First-principles data

1. bare (0001) surface of α-Al2O3, surface Al atom (bonded to 3 O, and to Cl of the adsorbate; 0.5 Å above the adsorbate-free surface's top heavy atom) beside the adsorbed product of the step BCl3 → BCl2* + Cl*, adsorbed at a surface density of 0.73 × 10¹⁴ per cm²: r²SCAN on r²SCAN+rVV10 geometries (remark: the product may have lower forms) ground-state partial charge on Al from Bader analysis 2.47 e, Q_Bader of Al (final state, incl. core-hole charge) 2.89 e
2. acid ionization of [In(C3H4N2)2(H2O)4]³⁺ in water to H⁺ and the conjugate base [In(C3H4N2)2(OH)(H2O)3]²⁺, ligand, in any protonation state: imidazole: LC-ωPBE-D3(BJ)/SMD//B3LYP-D4 with no outer waters and a literature proton hydration energy (remark: the same calculation in ωB97M-V/SMD missed its lab check; the method's mean absolute error on like measurements is 4.1 log units) pK_a at 25 °C 1.7
3. amorphous In-Ga-Zn-O (In:Ga:Zn = 2:1:3), Zn atom (bonded to 4 O; 2.79 Å from the defect) at an O vacancy holding one H (charge -1; as H on metal; the missing O was bonded to 3 In and 1 Zn; nearest metals In at 2.0 Å, Zn at 2.4 Å, In at 2.4 Å, In at 2.5 Å and Zn at 2.9 Å): HSE06 on r²SCAN geometries (remark: such values missed their lab check; a learned potential made the glass; metals trap two of the electrons, and in HSE06 such forms are almost never as stable as charge +1; includes a lasting rearrangement of the glass) ⁶⁷Zn NMR quadrupolar coupling parameter C_Q 24.4 MHz
4. the aqueous conversion of [MoO2(C2HO4)(C2H2O4)(C2O4)]⁻ (distorted octahedral, singlet, ligand bound by 4 carboxyl O, protonated at carboxyl O ×3) to [MoO2(C2HO4)3]⁻ (octahedral, singlet, ligand bound by 4 carboxyl O, protonated at carboxyl O ×3), balanced by liquid water; ligand, in any protonation state: oxalate: PBE0-D3(BJ)/SMD//B3LYP-D4 with no outer waters (remark: not checked against measurements) standard Gibbs energy change (ΔG°, 25 °C) 3.7 kJ/mol
5. wurtzite AlN, Be-Be pair (BeAl–BeAl), charge -1, spin 1/2, about Cs symmetry, nucleus: Be with 4 N at 1.77 to 1.84 Å, part of the defect, 1.77 Å from the atom with the most spin: DD-PBE0 on HSE06 geometries ⁹Be Fermi contact parameter 4.23 MHz, axial component b of the beryllium-9 hyperfine tensor (A∥ = A_iso + 2b) -1.04 MHz, beryllium-9 nuclear quadrupole coupling constant (NQCC) 0.24 MHz, ∫(ρ↑ − ρ↓) dV over the atom's Voronoi cell -0.006 electrons
6. amorphous In-Ga-Zn-O (In:Ga:Zn = 5:1:6), Ga atom (neighbours O at 1.82, 1.86, 1.87 and 1.91 Å; nearest metal In at 3.00 Å), defect-free, melt-quenched sample 7: HSE06 ΔSCF on r²SCAN geometries (remark: not checked against measurements; a learned potential made the glass) Ga 2p XPS binding energy shift vs. the mean over Ga atoms in the defect-free film 0.22 eV
7. ordered Hf0.5Zr0.5O2 (Pc, No. 7), W on the Hf site (WHf), polar orthorhombic phase, Hf and Zr in alternate (001) planes, charge -2, spin 1, about C1 symmetry, nucleus: Hf with 7 O at 2.06 to 2.24 Å, 3.29 Å from the atom with the most spin: r²SCAN on HSE06 geometries (remark: hardly checked against measurements for such a metal; this charge is never the stable one; the isotropic part lacks core polarization) ¹⁷⁷Hf Fermi contact hyperfine interaction 1.92 MHz, axial part (A∥ − A_iso)/2 of the ¹⁷⁷Hf hyperfine tensor 0.37 MHz
8. bare Mo(110), one impact of a neutral 50 eV Ar atom, incident along the normal, aimed at a point 0.1 Å from the highest Mo atom, on a line that passes 0.10 Å from Mo at the top and 1.47 Å from Mo 2.1 Å below the top, slab at 0 K, depths below the host's highest atom, negative above it: r²SCAN molecular dynamics (remark: one trajectory, not a mean) ΔE_pot(t = 566.6 fs) 10.58 eV
9. Na-substituted ZnTe (F-43m, 3.12% Na occupancy on the Zn site, 5.6×10²⁰ cm⁻³), ordered neutral dopants, r2SCAN+rVV10 lattice parameters of the pristine host, spin-orbit coupling neglected: TASK on r²SCAN geometries (remark: not checked against measurements) distance of EF below the VB edge (undoped host, equal number of holes, jellium countercharge) 0.164 eV
10. α-cristobalite SiO2(101) surface with 4.9 NH2 groups per nm², surface N atom (bonded to H, and to C of the adsorbate; 2.0 Å above the adsorbate-free surface's top heavy atom) beside reacted CO (turned into CH2NO (with NH2 from the slab, on Si)), adsorbed at a surface density of 0.61 × 10¹⁴ per cm²: r²SCAN on r²SCAN+rVV10 geometries (remark: one of several forms of this termination; the surface is metastable, as it has a lower form; other products may be lower) ground-state partial charge on N from Bader analysis -1.27 e
11. amorphous ZrO2 film on amorphous Al2O3, O atom (bonded to 3 Al at 1.73 to 1.88 Å; 1.8 Å from the defect's centre; 4.8 Å into the amorphous Al2O3 from the interface) at an O vacancy (charge +2; 4.2 Å into the amorphous Al2O3 from the interface) in a stack: r²SCAN ΔSCF on HSE06 geometries (remark: atoms' shifts narrowly missed their lab check; one small model of the interface; includes a wider rearrangement of the stack) O 1s core-level shift (CLS) referenced to the same atom in the defect-free cell 0.37 eV
12. bare Ag(111), ordered monolayer of the carboxylic acid C13H10O2 (R-COOH → RCOO* + ½ H2, R = biphenyl-4-yl), 3.97 molecules per nm², 2 per cell: rev-vdW-DF2 (remark: this kind of calculation missed its lab check) film thickness from the topmost atom of the uncoated substrate to the topmost atom of the monolayer, ignoring hydrogen 10.7 angstrom
13. Cl/Si0.5Ge0.5(100)-(2×1) with two Cl per dimer, one on each atom, surface Si atom (bonded to Si and 2 Ge, and to C of the adsorbate; 2.0 Å below the adsorbate-free surface's top heavy atom) beside reacted MgCp2 (turned into C10H10ClMg (with Cl from the slab, on Cl and Si)), adsorbed at a surface density of 0.82 × 10¹⁴ per cm²: r²SCAN ΔSCF on r²SCAN+rVV10 geometries (remark: its lab check passed, but had no case like this; one random arrangement of the alloy; other products may be lower) Si 2p3/2 binding energy (referenced to the vacuum level of the adsorbate-free surface, calibrated to one measured line) 105.48 eV, Si 2p3/2 chemical shift referenced to the substrate's own Si 2p3/2 line 0.17 eV, Si 2p3/2 initial-state shift vs. the substrate line -0.03 eV, Si 2p3/2 XPS shift due to final-state effects, measured from the substrate's own peak 0.20 eV
14. cubic BAs (F-43m), C on As's site next to interstitial H, charge -1, C3v symmetry, local vibrational mode: the 7th highest of 7 found about its light atoms, 2-fold degenerate, in a phonon gap: r²SCAN (remark: further local modes may be missing) fractional contribution of the defect's carbon atom to the kinetic energy of the mode 0.31, kinetic energy fraction of the mode localised on the largest contributor of the 3 B neighbours at 1.64 Å from the defect C 0.18, 2nd largest fractional contribution to the mode kinetic energy among the 3 B neighbours 1.64 Å away from the C of the defect 0.18, mode KE fraction on one B at 1.64 Å from defect C (3rd highest of 3 values) 0.18
15. underdense amorphous InGaZnO4 of density 4.75 g/cm³, O atom (neighbours Zn at 1.91 Å (which has 3 O), In at 2.10 Å (5 O), In at 2.10 Å (4 O); 2.87 Å from the defect) at an O vacancy (charge 0; the missing O was bonded to 2 In, 1 Ga and 1 Zn; nearest metals Zn at 1.8 Å, Ga at 1.9 Å, In at 2.6 Å, In at 2.6 Å and Ga at 3.3 Å), broadened by 1 eV, energy scale aligned to the experimental peak of ZnO: LAK with a full core hole on r²SCAN geometries (remark: such values missed their lab check; a learned potential made the glass) oxygen K-edge XAS onset (0.25 Mb cross-section threshold) 531.30 eV, center of gravity of the O K-edge absorption from 528 to 548 eV 538.36 eV, O K-edge XAS peak position (1st of 3 peaks) 532.5 eV, O K-edge absorption peak energy (2nd of 3 peaks) 539.5 eV, energy of the 3rd of 3 absorption maxima at the oxygen K edge 544.5 eV
16. 2H-WSe2, O-O pair (OSe–OSe), 2H polytype, at the measured lattice, charge 0, D3h symmetry, local vibrational mode: the highest of 4, shared by the defect's O and O: RPBE harmonic wavenumber ν̃ 636 cm^-1